First-principles data

[r²SCAN] V5B6 (space group No. 65): r2SCAN square-wire resistivity ρ (w = 8 nm, T = 300 K, any SOC correction included) = 21.4 uOhm cm, r2SCAN Drude scattering time τ of electrons at room temperature, including any SOC correction = 22.0 fs, electrical resistivity due to phonon scattering at 77 K in the Ziman approximation, using r2SCAN with any correction for spin-orbit interaction = 0.45 uOhm cm, plasma energy ħω_p calculated with r2SCAN, including any SOC shift = 4.20 eV, d ln ρe-ph/dT at room temperature (r2SCAN, SOC-corrected where applicable) = 0.493 % per K, resistivity anisotropy ρ_max/ρ_min (r2SCAN, with any spin-orbit correction) = 1.47
[r2SCAN+D4 with independent particles and HSE06's gap, where absorption reaches 1 per μm] alpha-GeSe (space group Pnma), gap: HSE06, wavelength: 589, thickness: 500 (remark: 0.53 eV above the gap): absorption onset (α = 1 μm⁻¹) = 1.91 eV
[r²SCAN] rock-salt barium oxide: E_form = -2.69 eV atom⁻¹; vs experiment: formation enthalpy -558.2 kJ/mol (298 K)
[r²SCAN] Sc6Fe2Hg (space group Immm), (011) surface: surface energy per unit area = 1.38 J m-2
[r2SCAN+rVV10] Li5InS4 (space group No. 59): net spin moment = 0.00 μB/atom
[r2SCAN+rVV10] TlLaSe2 (space group No. 166): volume = 31.7 Å³/atom
[the Boltzmann equation for a metal (on r2SCAN's electron-phonon coupling, with PBEsol's spin-orbit correction)] ScHf4N4 (space group No. 87): conduction-electron mean free path at room temperature calculated with r2SCAN plus any correction for spin-orbit interaction = 5.6 nm, phonon-limited electrical resistivity at room temperature (r2SCAN, including any spin-orbit correction) = 33.50 uOhm cm, r2SCAN square-wire resistivity ρ (w = 8 nm, T = 300 K, any SOC correction included) = 40.9 uOhm cm, r2SCAN Drude scattering time τ of electrons at room temperature, including any SOC correction = 8.8 fs, resistivity anisotropy ρ_max/ρ_min (r2SCAN, with any spin-orbit correction) = 1.43, ρph(300 K) along the best-conducting direction (r2SCAN, SOC-corrected where applicable) = 26.78 uOhm cm
[r²SCAN] Sr2Pt4As3 (space group No. 119): crystal density = 10.53 g/cm3, energy above the lowest-energy combination of other phases = 24 meV per atom, cohesive energy of the solid = 4.79 eV atom⁻¹, N(EF) = 0.54 per eV per atom